{"formula": "tetragonal ordered Ga0.25Al0.75N", "sg": "P-4m2", "case": "+3% axial strain in the [001] direction", "xc": "PBEsol", "bulk elastic modulus [GPa]": 191}
{"formula": "hcp Zn", "sg": "P6_3/mmc", "case": "at p = 4 GPa", "measured": "Zn (hcp, P63/mmc) at ambient pressure: bulk modulus 72 GPa", "xc": "PBEsol", "bulk elastic modulus [GPa]": 103}
{"formula": "hexagonal Ta2NbCN2", "sg": "P-6m2", "xc": "PBEsol", "bulk elastic modulus [GPa]": 334}
{"formula": "tetragonal Li2CN2", "sg": "I4/mmm", "case": "biaxially strained by +3% in the (001) plane", "xc": "PBEsol", "bulk elastic modulus [GPa]": 45}
{"formula": "cubic Ti3SiRu4", "sg": "Im-3m", "xc": "PET-OMAD-S (machine-learned potential)", "bulk elastic modulus [GPa]": 225}
{"formula": "orthorhombic CdCl2", "sg": "Pnnm", "xc": "PET-OMAD-S (machine-learned potential)", "bulk elastic modulus [GPa]": 35}
{"formula": "rhombohedral Ba2CuO2Br", "sg": "R-3m", "xc": "PBEsol", "bulk elastic modulus [GPa]": 46}
{"formula": "tetragonal Ru2GeHf", "sg": "P4/mmm", "xc": "MACE-MPA-0 (machine-learned potential)", "bulk elastic modulus [GPa]": 223}